r2SCAN run on amorphous indium-zinc oxide (2:1 In:Zn), Zn atom (bonded to 4 O; 2.62 Å from the defect) at an O vacancy with one H 3.3 Å away (charge -1; as H on metal; the missing O was bonded to 3 In and 1 Zn; the metals nearest to the vacant site are In at 1.8 Å, In at 1.9 Å, In at 2.0 Å, In at 3.4 Å and In at 3.5 Å) (remark: such values missed their lab check; a learned potential made the glass; metals trap two of the electrons, and in HSE06 such forms are almost never as stable as charge +1) finished: quadrupole coupling C_Q of ⁶⁷Zn = 26.4 MHz, field-gradient asymmetry η = 0.69
rev-vdW-DF2 run on atomic H adsorbed on Si-terminated NbSi2(10-12) precovered with 7.8 CH3O per nm², 1.53 nm² cell (remark: the surface itself rearranges) finished: net Bader charge on the adsorbate = -0.52 e, work function change on adsorption = -0.01 eV, highest harmonic wavenumber of the adsorbate = 1425 cm-1
RPBE at r²SCAN's lattice run on cubic In₂O₃, oxygen-site nitrogen complexed with indium-site titanium, charge +3, C1 symmetry, local vibrational mode: the 2nd highest of 2 found about its light atoms, mainly a stretch of Ti-N (remark: its lab check passed, but had no case like this; may lie within the host's longitudinal optical band) finished: harmonic wavenumber = 632 cm-1
HSE06 run on hafnium zirconium oxide HfZrO₄ [Pc], hafnium-site gallium complexed with hafnium-site tantalum, polar orthorhombic phase, Hf and Zr in alternate (001) planes, charge +1, spin 1/2, about C1 symmetry, nucleus: O with 2 Hf at 2.03 to 2.23 Å and 1 Zr at 2.15 Å, 2.61 Å from the atom with the most spin (remark: a lower, rearranged state exists) finished: principal ¹⁷O hyperfine value (smallest in size) = -1.35 MHz, principal ¹⁷O hyperfine value (middle in size) = -1.65 MHz, principal ¹⁷O hyperfine value (largest in size) = -41.9 MHz, core-polarization part of the isotropic ¹⁷O hyperfine coupling = 11.3 MHz
PBEsol on r²SCAN+rVV10 geometries run on polar orthorhombic Hf₀.₅Zr₀.₅O₂(111) thin film (space group Pca2_1) with platinum (111) top and bottom electrodes shorted together, 6 cation planes thick, ordered alloy, fcc Pt strained to fit the film, abrupt single-domain model, polarization counted from cubic fluorite, with 1/2 O removed for each outermost cation at its top interface (remark: not checked against measurements; an electrode reconstructed) finished: difference between the polarities in the two interfaces' mean electron barrier (polarized up minus down) = 0.06 eV, energy difference between the polarities (polarized up minus down) = 0.06 J/m²
HSE06 at r²SCAN's lattice run on gallium phosphide GaP, phosphorus-site nitrogen complexed with phosphorus-site oxygen, charge -1, C1 symmetry, local vibrational mode: the 3rd highest of 5 (remark: the cell may be too small) finished: harmonic wavenumber (64-site cell, one k-point) = 493 cm-1
G0W0@ωB97X-D3(BJ)//ωB97X-D3(BJ) run on gaseous CoS2, name: cobalt disulfide (remark: not checked against measurements; a ground state's spin is unsure) finished: binding energy of occupied level 19 (counted from the highest, with levels of like energy grouped) = 21.7 eV, binding energy of occupied level 20 (counted from the highest, with levels of like energy grouped) = 22.1 eV
r²SCAN with a full core hole run on a-InGaZnO (In:Ga:Zn = 5:1:6), O atom (neighbours Ga at 1.85 Å (which has 4 O), Zn at 1.97 Å (4 O), Zn at 2.10 Å (4 O), In at 2.24 Å (6 O); 3.59 Å from the defect) at an O vacancy (charge 0; the missing O was bonded to 2 In and 2 Zn; nearest metals In at 1.8 Å, In at 1.9 Å, Zn at 2.0 Å, Zn at 2.6 Å and Ga at 3.7 Å) (remark: such values missed their lab check; a learned potential made the glass) finished: shift of the onset of the O K-edge absorption (relative to the same atom without the defect) = 0.33 eV, shift of the centroid of the O K-edge absorption (relative to the same atom without the defect) = 0.10 eV
HSE06 ΔSCF run on HfO₂ film on the GaN(0001) substrate, Ga atom (bonded to 4 N at 1.93 to 2.01 Å; 2.0 Å from the defect's centre; 1.5 Å into the GaN from the interface at the N face (000-1) of GaN) at an N dangling bond (backed by three Ga) (charge +1; 0.9 Å into the GaN from the interface at the N face (000-1) of GaN) in a stack (remark: atoms' shifts narrowly missed their lab check; one small model of the interface; the defect has rebonded away from its first site) finished: core-level Ga 2p binding-energy shift (relative to the mean line inside the GaN without the defect) = 0.10 eV
rev-vdW-DF2 run on the reaction Rh(C2H4)2(Cp)* → Rh(C2H4)2* + (Cp)* on Rh(211) precovered with 11.2 H per nm², 1.78 nm² cell (remark: this method missed its lab check on clean surfaces' barriers; an adsorbate's ring lies on the surface, and has nearly left its metal; an adsorbed state may be short-lived; no saddle, as the path falls straight to the products) finished: energy of the proposed path's top above the adsorbed reactant = 0.20 eV
r²SCAN on HSE06 geometries run on α-Al2O3 [R-3c], Mg on Al's site next to interstitial Cu, charge -1, spin 1/2, about C3 symmetry, nucleus: Al with 3 O at 1.79 Å and 1 Cu at 2.12 Å, with the most spin (remark: this charge is never the stable one; the isotropic part lacks core polarization) finished: isotropic ²⁷Al hyperfine coupling a = 1126 MHz, axial ²⁷Al hyperfine coupling b (A∥ = a + 2b) = 32.9 MHz
r2SCAN run on amorphous In-Ga-Zn oxide (In:Ga:Zn = 2:3:1), In atom (bonded to 6 O; 3.60 Å from the defect) at an O vacancy (charge +2; the missing O was bonded to 2 In, 1 Ga and 1 Zn; nearest metals In at 2.1 Å, Ga at 2.2 Å, In at 2.3 Å, Zn at 2.6 Å and In at 3.2 Å) (remark: not checked against measurements; a learned potential made the glass; without the cell's charged background, about 0.2 eV higher per unit of positive charge; with the core hole its sign may differ) finished: initial-state In 1s binding-energy shift (relative to its element's mean in the defect-free film) = -0.81 eV, initial-state In 1s binding-energy shift (relative to the same atom without the defect) = 0.05 eV
HSE06-D3(BJ)//r²SCAN+rVV10 run on (10-10) face of AlN, otherwise bare, reaction Zn(C2H5)2(g) + NH2* → NH(ZnC2H5)* + C2H6(g) (exchange with a surface group; the two bonds swap partners) at a surface Al atom, a neighbouring N is H-terminated, 1.23 nm² supercell (remark: its k-points omit Γ, so the gap may be too wide; the saddle covers only a later part of the step) finished: theoretical gap of the thin slab with its surface states (at the transition state) = 3.92 eV
r2SCAN run on interstitial Ag in a-SiN:H with 20 at.% H, midgap Fermi level (remark: not checked against measurements; the glass is a bond-switching model; the guest binds to a flaw of the glass in some cells) finished: most stable charge state = 1 e
RPBE//rev-vdW-DF2 run on the reaction TiF4* + SiCl3* → TiF3* + SiCl3F* on Si/Ti-terminated C54-TiSi2(131) (axes a < b < c) (remark: further bonds break past the saddle) finished: activation barrier from the separately adsorbed reactants = 1.40 eV
DD-RSH-CAM run on Zn₄SeS₃ [P-43m], sulfur-site phosphorus, ordered alloy (remark: a charge may not be stable; this method missed its lab check) finished: highest stable charge = 3 e
r2SCAN run on amorphous In-Ga-Zn oxide (In:Ga:Zn = 1:4:1), O atom (bonded to 1 In, 1 Ga and 1 Zn; 2.83 Å from the defect) at an O vacancy (charge 0; the missing O was bonded to 1 In and 2 Ga; nearest metals Ga at 1.8 Å, In at 1.8 Å, Ga at 2.6 Å, Ga at 3.3 Å and Ga at 3.3 Å) (remark: not checked against measurements; a learned potential made the glass; with the core hole its sign may differ) finished: initial-state O 1s binding-energy shift (relative to its element's mean in the defect-free film) = -0.49 eV, initial-state O 1s binding-energy shift (relative to the same atom without the defect) = 0.04 eV
r²SCAN on HSE06 geometries run on 4H-SiC, silicon-site aluminum complexed with silicon-site magnesium, 4H polytype, charge -1, spin 1, on the hexagonal site of Si and the quasi-cubic site of Si, about Cs symmetry, nucleus: Si with 4 C at 1.82 to 1.90 Å, 1.82 Å from the atom with the most spin, mean of 2 alike (remark: the isotropic part lacks core polarization) finished: isotropic ²⁹Si hyperfine coupling a = 13.9 MHz, axial ²⁹Si hyperfine coupling b (A∥ = a + 2b) = 0.29 MHz
PBEsol on HSE06 geometries run on HfO₂/SiO₂/Si(110), O vacancy (charge 0; 2.9 Å into the amorphous HfO2 from the SiO2/HfO2 interface nearest the channel's upper face; nearest its centre are Hf at 2.1 Å, Hf at 2.1 Å and Hf at 2.2 Å) in a stack (remark: atoms' shifts narrowly missed their lab check; one small model of the interface) finished: initial-state O 1s binding-energy shift caused by the defect (mean over 2 atoms 2.6 Å from the defect's centre, the higher in value of 2 sorts there) = 0.04 eV, initial-state O 1s binding-energy shift caused by the defect (one atom 2.7 Å from the defect's centre) = 0.08 eV, initial-state O 1s binding-energy shift caused by the defect (one atom 2.8 Å from the defect's centre) = 0.13 eV, initial-state O 1s binding-energy shift caused by the defect (one atom 2.9 Å from the defect's centre) = 0.08 eV, initial-state O 1s binding-energy shift caused by the defect (one atom 3.4 Å from the defect's centre, the lower in value of 2 sorts there) = -0.11 eV, initial-state O 1s binding-energy shift caused by the defect (one atom 3.4 Å from the defect's centre, the higher in value of 2 sorts there) = -0.01 eV
DLPNO-CCSD(T)/CBS//B3LYP-D4 plus ωB97M-V/SMD solvation run on step Si(OH)₃(OBF(OH)) + H₂O₂ → BF(OH)(OOH) + Si(OH)₄ in aqueous medium, 1 mol dm⁻³ in pure water, undissociated forms, no explicit solvent (remark: checked against only a few measurements) finished: Gibbs energy of reaction at 25 °C = 10.3 kJ/mol
LAK + defect scattering theory run on OsSi [Pm-3m], interstitial O next to a vacancy of Si (remark: not checked against measurements; spin-orbit coupling would change it) finished: residual resistivity in the dilute limit = 49.6 μΩ cm per at.%
ωB97M-V/SMD//B3LYP-D4 run on H₂O₂ + SiH₂(OH)(GeH₃) → H₂O + SiH(OH)₂(GeH₃) (in water), 1 mol dm⁻³ in pure water, undissociated forms, no explicit solvent (remark: checked against only a few measurements) finished: Gibbs energy of reaction at 25 °C = -437.7 kJ/mol, electronic energy of reaction = -455.9 kJ/mol
r²SCAN on HSE06 geometries run on monoclinic ZrO₂ [P2₁/c], oxygen-site chlorine complexed with zirconium-site niobium, charge -1, spin 1/2, on the O site with 3 Zr at a mean 2.09 Å, about C1 symmetry, nucleus: Zr with 6 O at 2.03 to 2.26 Å and 1 Cl at 2.61 Å, 3.62 Å from the atom with the most spin (remark: hardly checked against measurements for such a metal; the isotropic part is numerically unsure by about 3 MHz; the isotropic part lacks core polarization; in a test radical the isotropic part was over 25% off the all-electron value) finished: isotropic ⁹¹Zr hyperfine coupling a = -10.7 MHz
r²SCAN molecular dynamics run on fluorinated monoclinic HfO₂(-111) at a coverage of 18.3 F nm⁻², one impact of a neutral 25 eV He atom, θi = 0°, b = 1.14 Å from F at +1.0 Å and 1.30 Å from Hf at −0.5 Å relative to the top, T_slab = 0 K, at max force on the projectile (remark: the slab is thin for this impact; one trajectory, not a mean) finished: depth of the projectile (below the host's highest atom, negative above it) = 4.47 Å
rev-vdW-DF2 run on *CH₃CH(CH₂)NCHCHNCH(CH₃)CH₃ → *CH₃CH(CH₃)NCHCHNC(CH₂)CH₃ + *H on NiAl(100) (Al-terminated) (remark: this method missed its lab check) finished: activation barrier from the adsorbed reactant = 0.76 eV
PBEsol ΔSCF on r²SCAN+rVV10 geometries run on Co(0001) (clean surface), C atom (bonded to H and 2 C; one of 2 alike) of intact adsorbed CoCp2, coverage 1.19 × 10¹⁴ cm⁻² (remark: its lab check passed, but had no case like this; partly dissociated, with a bond stretched by over 18%; at best metastable, as a reacted form is lower) finished: core-level C 1s binding energy (from the Fermi level, calibrated to one measured line) = 284.09 eV
HISS run on gallium nitride GaN, gallium-site cadmium complexed with gallium-site cadmium, net spin moment: 1 μB for charge -1, 0 μB for charge -2 (remark: the pair isn't bound at some charges; such values missed their lab check) finished: emission width at 0 K (electron capture at charge -1) = 0.40 eV, emission width at 0 K (hole capture at charge -2) = 0.36 eV
RPBE run on 6-atom Nb cluster on bare β-Mo₂N(001), adsorption only, no surface reaction (remark: the same calculation in r2SCAN+rVV10 missed its lab check; rests on an intact structure that is metastable against reacting with the surface) finished: energy of the heaped or upright form less the flat-lying form = 0.32 eV
r2SCAN run on zinc-blende BN, boron-site beryllium complexed with boron-site carbon, q = 0 (remark: such values missed their lab check, which had only other elements) finished: initial-state B 1s binding-energy shift from the perfect crystal (mean over 2 atoms 2.2 Å from the defect's centre, the lower in value of 2 sorts there) = 0.01 eV, initial-state B 1s binding-energy shift from the perfect crystal (mean over 2 atoms 2.2 Å from the defect's centre, the higher in value of 2 sorts there) = 0.08 eV, initial-state B 1s binding-energy shift from the perfect crystal (mean over 2 atoms 3.4 Å from the defect's centre, the lower in value of 2 sorts there) = -0.30 eV, initial-state B 1s binding-energy shift from the perfect crystal (one atom 3.4 Å from the defect's centre, the higher in value of 2 sorts there) = 0.31 eV, initial-state B 1s binding-energy shift from the perfect crystal (one atom 3.8 Å from the defect's centre) = -0.32 eV
HSE06 run on ZrSiO4 [I41/amd], Ta on Zr's site (remark: this method missed its lab check) finished: highest stable charge = 1 e
r²SCAN+rVV10 run on short-circuited W(110)/ZrO₂(001)/W(110) capacitor with a polar Pca2_1 film, 8 cation planes thick, bcc W strained to fit the film, abrupt single-domain model, polarization counted from cubic fluorite, with 1/2 H added for each outermost cation at its top interface, polarized away from the top interface (remark: not checked against measurements) finished: out-of-plane zero-field polarization of the structure in the film's middle (counted from cubic fluorite) = 57.4 μC/cm², electric displacement field in the film's middle = 58.4 μC/cm², out-of-plane strain in the film's middle (relative to the bulk at the same in-plane lattice) = -0.2 %, mean out-of-plane polar cation-anion offset in the bulk = 0.29 Å
optB88-vdW//rev-vdW-DF2 run on reaction Hf(HN(CH3)2)(N(CH3)2)2(NH2)* → Hf(N(CH3)2)2(NH2)* + HN(CH3)2* on Hf/N-terminated HfN(100) (remark: this method puts whole depositions too far uphill) finished: reaction energy (each species adsorbed separately) = -0.04 eV